{"formula": "HfNb2Zr3GeSi2", "sg": "Amm2", "xc": "r2SCAN+rVV10", "calculated energy gap [eV]": 0.00}